monoclinic Nd2 Pt2 Th1 (space group C2/m) by r2SCAN meta-GGA (remark: 4f moments left out) -> net magnetization 0.11 μB per atom
trigonal Br2 Ge2 I2 Pd1 Te2 (space group P-3m1) by rev-vdW-DF2 -> net magnetization 0.00 μB per atom
triclinic Be1 Ca1 S6 Si2 (space group P1) by r2SCAN+rVV10 -> net magnetization 0.00 μB per atom
trigonal Ge1 Hf2 In1 Te2 (space group P-3m1) by r2SCAN+rVV10 -> net magnetization 0.00 μB per atom
trigonal Cu2 Ge1 S4 Sr1 (space group P3121) by HSE06 hybrid DFT -> net magnetization 0.00 μB per atom
monoclinic Nb1 O8 Sb3 (space group Pc) by r2SCAN meta-GGA -> net magnetization 0.00 μB per atom
cubic Au1 In1 Zr1 (space group F-43m) by DFT-LDA -> net magnetization 0.00 μB per atom
orthorhombic Cs1 La2 O12 Rb1 Th2 Ti2 (space group Pmma) by r2SCAN meta-GGA -> net magnetization 0.00 μB per atom